Simulation summary

HSE06 run on rhombohedral BaLaTe2 (R-3m), +2% equibiaxial strain in (0001), other strain components zero finished: DOS within ~0.2 eV of E_F = 0.447 states/eV per atom, average band velocity magnitude at E_F = 5.808 10⁵ m/s, total energy per atom referenced to zero strain = 8.538 meV per atom, average in-plane stress (σ_xx + σ_yy)/2 (tensile > 0) = 1.710 GPa
HISS run on Ti4C3N (Pm-3m) finished: DOS within ~0.2 eV of E_F = 0.144 states/eV per atom